Calculated properties

We ran HSEsol on NaB [P63/mmc] and found that its computed band gap is 0.0 eV.